Simulation summary

r²SCAN run on orthorhombic Ca2Pd3In5 [Cmc2_1, no. 36] finished: ħω_p = 3.71 eV, √⟨v_F²⟩ = 5.08 ×10⁵ m/s, interconnect figure of merit ρλ = 19.3 ×10⁻¹⁶ Ω m², minimum plasma energy ħω_p = 2.61 eV, largest intraband plasma frequency = 4.75 eV, product of resistivity and electron mean free path along the most favourable axis = 12.2 ×10⁻¹⁶ Ω m²
r2SCAN+U+rVV10 run on triclinic ZnMnIn2Br6 [P1, no. 1] finished: ΔE to next VB (same spin) = 0.01 eV
r²SCAN run on cubic MnPd6Cu [Fm-3m, no. 225] (remark: metallic, and in good metals electrons carry most of the heat) finished: bulk/shear modulus ratio = 3.37, longitudinal wave speed cL = 4.67 km s⁻¹, transverse sound velocity = 2.16 km s⁻¹, mean sound speed = 2.43 km s⁻¹, θD = 296 K, theoretical minimum κL = 0.84 W/(m·K)
r2SCAN+rVV10 run on rhombohedral BaCaCuAl [R3m, no. 160] finished: spectral width of the indefinite-permittivity range = 0.00 eV, average interband ε₂ between 800 and 2500 nm = 34